Calculated properties

compound & symmetry & case & functional & remark & result & observed \\
\hline
CaCl2 & Fm-3m & +2% biaxial strain in the (001) plane & AM05 & without LO-TO splitting & highest zone-center phonon frequency 192 cm-1 & - \\
ordered Si0.5Ge0.5 & No. 44 & - & GFN1-xTB (tight binding) & - & elastic Debye temperature 381.5 K & - \\
Cr3Si-type Nb3Si & - & under an applied pressure of 6 GPa & DFT-PBEsol & - & lowest optical phonon at the zone centre (negative if imaginary) 26.40 cm⁻¹ & - \\
NbMoS3Se & No. 156 & under an applied pressure of 1 GPa & rev-vdW-DF2 & - & density of states within about 0.2 eV of the Fermi level 0.469 states/eV per atom & - \\
TiV3O8 & Pmm2 & - & DFT (r2SCAN) & - & net magnetic moment 0.25 μB/atom & - \\
Ga2Al2Sb3As & C2 & - & PET-OMat-S (machine-learned potential) & - & volume 28.4 Å³/atom & - \\
ordered Zr0.5Ti0.5CoAs & No. 115 & - & r²SCAN+rVV10 & - & formation energy -0.88 eV/atom & - \\
zinc blende ZnS & - & (001) in-plane biaxial strain of +1% & DFT-PBEsol & - & theoretical smallest direct gap 1.886 eV & unstrained ZnS (sphalerite, F-43m): band gap 3.6 eV \\
Zn4SeS3 & P-43m & at 10 GPa & HSE06@PBE & - & theoretical band gap 3.40 eV & - \\
ordered W0.75Mo0.25Se1.5Te0.5 & No. 25 & - & DFT-PBE & - & mean electron effective mass 0.60 m_e & - \\
Pd3Ni3Cd2N2 & No. 99 & - & MACE-MPA-0 (machine-learned potential) & doubtful: it relaxed to a cell whose proportions differ from the given one's by over 8% & shear modulus (Hill average) 34.08 GPa; Young's modulus (Hill average) 94.85 GPa; elastic constant C11 191.5 GPa; elastic constant C12 114.8 GPa; elastic constant C13 131.4 GPa; elastic constant C33 174.6 GPa & - \\
ScAlAs2 & No. 156 & under an applied pressure of 4 GPa & DFT-PBE & - & volume 24.7 Å³/atom & - \\
Fe2NO5 & No. 141 & - & CHGNet 0.3.0 (machine-learned potential) & - & volume 10.7 Å³/atom & - \\
rutile FeF2 & - & under uniaxial strain of +2% in the [100] direction & WC & - & net magnetic moment 0.00 μB/atom & FeF2 (amorphous): saturation moment per atom 1.3 μB (film, approximate; saturated at high field, below 21 K, magnetization) \\
Hf2NbTi2C5 & No. 44 & (001) in-plane biaxial strain of -1% & DFT (r2SCAN) & - & theoretical band gap 0.00 eV & - \\
RhIr3O8 & No. 65 & [001]–[010] shear strain: +1.12% & DFT-PBEsol & - & mean distance to the nearest neighbour 1.954 Å; shortest distance from Rh to its first shell of neighbours 1.964 Å; longest distance from Rh to its first shell of neighbours 1.989 Å & - \\